DFT results

We ran HSE06+D3 on W17RuSe36 in No. 38 and found that its volumetric mass density is 9.85 g/cc and its E_hull (compound itself excluded from the hull) is 41 meV per atom.
We ran r2SCAN+U on SrNiTeO6 in P312 and found that its volumetric mass density is 5.17 g/cc and its E_hull (compound itself excluded from the hull) is 5 meV per atom.
When Ga9Pd2Ca3 in No. 71 is calculated with r²SCAN, the volumetric mass density is 6.19 g/cc, the E_hull (compound itself excluded from the hull) is 2 meV per atom, the cohesion energy is 3.46 eV per atom and the electronic density of states at the Fermi level N(EF) is 0.27 per eV per atom.
When Al2Co3Si in No. 164 is calculated with r²SCAN, the volumetric mass density is 6.53 g/cc, the E_hull (compound itself excluded from the hull) is 4 meV per atom, the cohesion energy is 4.86 eV per atom and the electronic density of states at the Fermi level N(EF) is 0.32 per eV per atom.
We ran r²SCAN on Ba3Ru2O7 in I4/mmm and found that its volumetric mass density is 6.99 g/cc, its E_hull (compound itself excluded from the hull) is 10 meV per atom, its cohesion energy is 5.41 eV per atom and its electronic density of states at the Fermi level N(EF) is 0.17 per eV per atom.
We ran HSE06+D3 on SbAs7Te8Se4 in No. 160 (nonmagnetic calculation) and found that its volumetric mass density is 6.54 g/cc.
When hcp zinc in No. 194 is calculated with r²SCAN, the volumetric mass density is 7.42 g/cc, the E_hull (compound itself excluded from the hull) is -1 meV per atom, the cohesion energy is 1.46 eV per atom and the electronic density of states at the Fermi level N(EF) is 0.19 per eV per atom. When it is measured, the density is 7.133 g/cm³ (at STP) and the cohesive energy is 131 kJ/mol (heat of sublimation).
When Pb4NaSe5 in No. 71 is calculated with r2SCAN+rVV10, the volumetric mass density is 7.48 g/cc, the E_hull (compound itself excluded from the hull) is 16 meV per atom, the cohesion energy is 3.42 eV per atom and the electronic density of states at the Fermi level N(EF) is 0.42 per eV per atom.